Calculated properties

Formula	Space group	System	Functional	Remark	Result
NiSe	R-3m	on the lattice of NiTe	optB86b-vdW	-	DOS within ~0.2 eV of E$_F$ 0.911 states/eV per atom; average Fermi velocity 3.321 10⁵ m/s
orthorhombic InNa$_4$I$_5$	Immm	-	PBEsol	-	incompressibility 17 GPa
trigonal ordered Hg$_{0.25}$Zn$_{0.75}$S$_{0.25}$Te$_{0.75}$	P3m1	+1.6% biaxial strain parallel to (10$\bar{1}$0)	PBEsol	without LO-TO splitting	highest optical phonon frequency at Γ 294 1/cm
tetragonal Pt$_3$Ru	I4/mmm	-	PBEsol+DMFT	-	largest persistent d-electron local moment in the paramagnet 0.342 μB; largest instantaneous d-shell magnetic moment 1.632 μB; effective mass enhancement 1.154
tetragonal AlMnW	I4mm	-	HSE06	-	theoretical band gap E$_g$ 0.00 eV
B4P3Sb	P3m1	-	PBE0-1/3	-	volume 13.0 Å^3/atom
Sn2Si3Ge5	R3m	-	MVS	-	theoretical band gap E$_g$ 0.50 eV
tetragonal CdCaGe	P4/nmm	lattice parameters set to CaMgGe values	WC	-	DOS within ~0.2 eV of E$_F$ 0.216 states/eV per atom
SrPdF6	Fm-3m	+2% biaxial strain in the (001) plane	PBEsol	without LO-TO splitting	highest optical phonon frequency at Γ 597 1/cm
Ca4N2ClI	R-3m	-1.2% biaxial strain in the (11-20) plane	HSE06	-	volume 20.5 Å^3/atom
tetragonal Sc$_2$CuAgSe$_4$	I$\bar{4}$2m	-	HISS+SOC	-	theoretical minimum vertical band gap 2.662 eV
orthorhombic SnPb$_2$Se$_2$Te	Immm	-	PET-OMat-S (machine-learned potential)	-	volume 31.0 Å^3/atom
hexagonal Cu$_2$BiYO$_4$	P$\bar{6}$m2	superlattice with a 2 + 2 repeat	PBEsol	-	heat of formation -1.65 eV/atom
CoAuAg2	R3m	on the lattice of PtAuAg2	r2SCAN	without LO-TO splitting	highest optical phonon frequency at Γ 191 1/cm
monoclinic TaNaCs$_2$Te$_2$Se$_2$	C2	-	r2SCAN	-	ρ$_{calc}$ 4.636 g/cm^3; mean NN distance 2.839 Å; unit-cell parameter a 11.46 Å; length of lattice vector b 9.198 Å; length of lattice vector c 7.681 Å; interaxial angle β in the conventional cell 128.7 degrees
tetragonal Y$_2$MgSiN$_4$	I$\bar{4}$2m	-	MACE-MPA-0 (machine-learned potential)	-	volume 14.5 Å^3/atom
orthorhombic As$_2$Al$_2$N$_3$P	Pmm2	-	r2SCAN+rVV10	-	DOS within ~0.2 eV of E$_F$ 0.038 states/eV per atom
Zr2AgCu	P4mm	on the lattice of Ti2AgCu	r2SCAN	-	DOS within ~0.2 eV of E$_F$ 0.483 states/eV per atom; average Fermi velocity 5.598 10⁵ m/s; direction-averaged ω$_p$ 5.443 eV; basal-plane Drude plasma energy ħω_p 5.529 eV; ħω_p,c 5.269 eV; (ρλ)_avg over directions 10.43 10⁻¹⁶ Ω m²
monoclinic ordered In$_{0.25}$Ga$_{0.5}$Al$_{0.25}$P$_{0.5}$As$_{0.5}$	Cm	-	HSE06	-	theoretical minimum vertical band gap 1.696 eV
B2 CoFe	Pm-3m	+2.4% biaxial strain in the (110) plane	GW (G0W0 from PBEsol)	-	DOS within ~0.2 eV of E$_F$ 0.396 states/eV per atom; degree of spin polarisation around E$_F$ -21.43 %
monoclinic ordered Sc$_{0.75}$In$_{0.25}$N	C2/m	-	PET-MAD-S 1.6 (machine-learned potential)	-	volume 11.7 Å^3/atom
trigonal SnIn$_2$Rh$_2$	P$\bar{3}$m1	-	PET-OMat-S (machine-learned potential)	-	volume 19.8 Å^3/atom
SrIrCuZn	R3m	-1.5% uniaxial strain along [1-100], other dimensions held	PBEsol+SOC	-	DOS within ~0.2 eV of E$_F$ 0.444 states/eV per atom; average Fermi velocity 4.433 10⁵ m/s
rhombohedral MgSc$_2$O$_4$	R3m	-	HSE06	-	volume 12.2 Å^3/atom
monoclinic Bi$_3$ScSe$_4$Cl$_4$	Cm	-	r2SCAN+D3(BJ)-ATM	-	effective mass of electrons 0.32 m₀
monoclinic Ru$_2$CaS$_4$O$_2$	C2	-	PBEsol	-	volume 16.2 Å^3/atom
monoclinic Ti$_2$HfSc$_3$P$_6$	C2/m	-	PBEsol	-	heat of formation -1.40 eV/atom
monoclinic ordered Ba$_{0.5}$Sr$_{0.5}$Pb$_2$Te$_3$	C2/m	-	r2SCAN	-	theoretical minimum vertical band gap 1.627 eV
trigonal MgCd$_5$Se$_3$Te$_3$	P3m1	-	HSE06	doubtful: it includes the strain energy of another functional's geometry	heat of formation -0.74 eV/atom
Sc2InAlN4	Cmmm	-2% biaxial strain in the (100) plane	LDA	-	E$_{strain}$ 13.50 meV per atom; direction-averaged in-plane stress σ$_{ip}$ (positive for tension) -10.44 GPa
hexagonal Ti$_4$B$_2$PSe	P$\bar{6}$m2	-	HSE06	-	theoretical band gap E$_g$ 0.00 eV
rhombohedral YCsS$_2$	R$\bar{3}$m	lattice parameters set to CsLaS$_2$ values	DD-RSH-CAM	-	theoretical minimum vertical band gap 4.367 eV